Calculated properties

Task: estimate the r2SCAN+rVV10 result for the reaction H* + H* → H2(g) (recombinative desorption) at two bonded surface atoms (In-H and N-H) on otherwise clean (101̄0)-oriented InN surface (in-plane supercell area 1.61 nm²).
Answer: transition-state interatomic distance of the H–H bond made in the reaction 0.91 Å, TS bond length of the In–H bond that is cleaved 2.18 Å, TS bond length of the N–H bond that is cleaved 1.55 Å and lower bound on the TS imaginary frequency 1105 1/cm

Q: What does r2SCAN+rVV10 give for the reaction H* + H* → H2(g) (recombinative desorption) at two neighbouring top atoms (Ge-H and Sn-H) on H/Ge(111) (in-plane supercell area 1.25 nm²)?
A: The transition-state interatomic distance of the H–H bond made in the reaction is 0.97 Å, the TS bond length of the Ge–H bond that is cleaved is 1.87 Å, the TS bond length of the Sn–H bond that is cleaved is 2.08 Å and the lower bound on the TS imaginary frequency is 218 1/cm.